InMnAu₂ (Fm3̄m, no. 225) / WC / density of states within about 0.2 eV of the Fermi level: 0.408 states/eV per atom / mean Fermi velocity: 8.175 10⁵ m/s / spin polarisation near the Fermi level: -28.12 % / largest spin moment on one atom: 3.735 μB
Ti₂CoPd₂Si₄ (P3̄m1, no. 164), +0.8% uniaxial strain parallel to [112̄0] / r2SCAN+rVV10 / density of states within about 0.2 eV of the Fermi level: 0.585 states/eV per atom / energy relative to the unstrained cell: 0.459 meV/atom / uniaxial stress, positive in tension: 1.039 GPa
Fe₇Ni (Fm3̄m, no. 225) / DFT-r2SCAN (remark: not the ground state; doubtful: the average over energy may be far from the value at the Fermi level itself, and can even change the other way) / density of states within about 0.2 eV of the Fermi level: 0.901 states/eV per atom
Ti₅Nb₄Al (P4/mmm, no. 123), cell parameters taken from Ti₅W₄Al / DFT (LDA) / density of states within about 0.2 eV of the Fermi level: 1.540 states/eV per atom
CaScPb₆ (P4/mmm, no. 123), cell parameters taken from CaScIn₆ / vdW-DF-C09 / density of states within about 0.2 eV of the Fermi level: 0.507 states/eV per atom
ScAg5 (C2/m) / r2SCAN+SOC / density of states within about 0.2 eV of the Fermi level: 0.454 states/eV per atom
NbVB₆ (Cm, no. 8) / DFT-HSE06 / density of states within about 0.2 eV of the Fermi level: 0.109 states/eV per atom / shear modulus (Hill average): 249.0 GPa / Young's modulus (Hill average): 575.9 GPa / Poisson's ratio (Hill average): 0.157 / longitudinal speed of sound in a polycrystal: 10.82 km/s / transverse speed of sound in a polycrystal: 6.906 km/s
Ru₅Co (Pmmm, no. 47) / DFT-PBEsol / density of states within about 0.2 eV of the Fermi level: 1.168 states/eV per atom
Co₄Ni (Immm, no. 71), -1% isotropic strain within the (100) plane / DFT-PBEsol / density of states within about 0.2 eV of the Fermi level: 1.085 states/eV per atom / spin polarisation near the Fermi level: -72.11 % / largest spin moment on one atom: 1.611 μB / mean in-plane stress, positive in tension: -4.896 GPa
Hf2Si3N5 (I4/mmm) / DFT-PBEsol / density of states within about 0.2 eV of the Fermi level: 0.231 states/eV per atom
HfRuGe (P6̄m2, no. 187), cell parameters taken from NbRuGe / DFT-PBEsol / density of states within about 0.2 eV of the Fermi level: 0.731 states/eV per atom / mean Fermi velocity: 4.455 10⁵ m/s / shear modulus (Hill average): 67.87 GPa / Young's modulus (Hill average): 186.8 GPa / elastic constant C11: 405.5 GPa / elastic constant C12: 245.3 GPa
Ta₂Se₃ (P2₁/m, no. 11) / r2SCAN+SOC / density of states within about 0.2 eV of the Fermi level: 0.378 states/eV per atom
ZnMoO₃ (R3c, no. 161) / WC / density of states within about 0.2 eV of the Fermi level: 0.535 states/eV per atom
Y₂AgZn₄Ga₃ (P4̄m2, no. 115) / DFT-HSE06 / density of states within about 0.2 eV of the Fermi level: 0.283 states/eV per atom / shear modulus (Hill average): 42.98 GPa / Young's modulus (Hill average): 109.5 GPa / elastic constant C11: 133.3 GPa / elastic constant C12: 45.00 GPa / elastic constant C13: 58.86 GPa
Pb₄N₂HCl (R3̄m, no. 166) / MGGAC / density of states within about 0.2 eV of the Fermi level: 0.147 states/eV per atom
nickeline (nickel arsenide) (P6₃/mmc, no. 194), +2.25% isotropic strain within the (0001) plane / DFT-r2SCAN / density of states within about 0.2 eV of the Fermi level: 0.567 states/eV per atom / mean Fermi velocity: 5.462 10⁵ m/s / energy relative to the unstrained cell: 11.22 meV/atom / mean in-plane stress, positive in tension: 5.407 GPa
PtMoTe4 (C2/m) / DFT (LDA) / density of states within about 0.2 eV of the Fermi level: 0.509 states/eV per atom
SmFe2C2 (I4/mmm), -1.5% biaxial strain in the (100) plane / DFT-PBEsol / density of states within about 0.2 eV of the Fermi level: 1.873 states/eV per atom / spin polarisation near the Fermi level: 70.68 % / largest spin moment on one atom: 5.462 μB / energy relative to the unstrained cell: 5.041 meV/atom / mean in-plane stress, positive in tension: -4.867 GPa
LuZrN₂ (P4/mmm, no. 123) / DFT (LDA) / density of states within about 0.2 eV of the Fermi level: 0.213 states/eV per atom / mean Fermi velocity: 9.297 10⁵ m/s
Ta₂GaSe₂ (R3̄m, no. 166) / r2SCAN+D3(BJ) / density of states within about 0.2 eV of the Fermi level: 0.427 states/eV per atom
Co3Al2Si (P-3m1) / MS1 / density of states within about 0.2 eV of the Fermi level: 0.326 states/eV per atom / spin polarisation near the Fermi level: 55.34 % / largest spin moment on one atom: 0.659 μB
WMoIr₂Ru₄ (Amm2, no. 38), cell parameters taken from WMoIr₂Co₄ / DFT-r2SCAN / density of states within about 0.2 eV of the Fermi level: 0.532 states/eV per atom
PbHgSSe (P2/m, no. 10) / OFR2 / density of states within about 0.2 eV of the Fermi level: 0.247 states/eV per atom
Y₂PdSi (P2₁/m, no. 11) / DFT-PBEsol / density of states within about 0.2 eV of the Fermi level: 0.553 states/eV per atom
Bi₂O₂Te (bismuth oxytelluride) (I4/mmm, no. 139), -0.5% uniaxial strain parallel to [110] / TM / density of states within about 0.2 eV of the Fermi level: 0.051 states/eV per atom
Cd₄HgO₅ (C2/m, no. 12), +3.6% biaxial strain in (001), no Poisson relaxation / AM05 (remark: doubtful: the average over energy may be far from the value at the Fermi level itself, and can even change the other way) / density of states within about 0.2 eV of the Fermi level: 0.284 states/eV per atom
Mn₂FeSi (P4/mmm, no. 123) / rMS-RPBEl / density of states within about 0.2 eV of the Fermi level: 0.441 states/eV per atom / mean Fermi velocity: 2.521 10⁵ m/s / spin polarisation near the Fermi level: -18.56 % / largest spin moment on one atom: 2.171 μB
Sr₂AuGa (Amm2, no. 38) / mBEEF / density of states within about 0.2 eV of the Fermi level: 0.753 states/eV per atom / mean Fermi velocity: 4.151 10⁵ m/s
Ni₃Sn (P6₃/mmc, no. 194) / DFT-r2SCAN / density of states within about 0.2 eV of the Fermi level: 0.562 states/eV per atom
HfZr₂STe₅ (Cm, no. 8), +1% isotropic strain within the (001) plane / r2SCAN+D3(BJ) / density of states within about 0.2 eV of the Fermi level: 0.161 states/eV per atom / energy relative to the unstrained cell: 0.823 meV/atom / mean in-plane stress, positive in tension: 0.499 GPa
Zr₃Ga (Pm3̄m, no. 221) / DFT-r2SCAN / density of states within about 0.2 eV of the Fermi level: 0.711 states/eV per atom / mean Fermi velocity: 3.624 10⁵ m/s / shear modulus (Hill average): 57.25 GPa / Young's modulus (Hill average): 145.3 GPa / elastic constant C11: 154.7 GPa / elastic constant C12: 79.55 GPa
γ''-NbNi₃ (I4/mmm, no. 139), -1% uniaxial strain parallel to [001] / DFT-r2SCAN / density of states within about 0.2 eV of the Fermi level: 0.396 states/eV per atom / mean Fermi velocity: 4.239 10⁵ m/s / energy relative to the unstrained cell: 0.886 meV/atom / uniaxial stress, positive in tension: -2.097 GPa